Simulation summary

With DFT-r2SCAN, we obtain for Zr2Ni2Cu (P4/mbm) a N_4d(EF) of Zr in states/(eV·Zr atom) of 0.96, a N_3d(EF) of Ni in states/(eV·Ni atom) of 0.32 and a N_3d(EF) of Cu in states/(eV·Cu atom) of 0.12.
Calculations on Co2WAl (P4/mmm) with DFT-r2SCAN yield a N_3d(EF) of Co in states/(eV·Co atom) of 0.28, a N_5d(EF) of W in states/(eV·W atom) of 0.44 and a N_3p(EF) of Al in states/(eV·Al atom) of 0.072.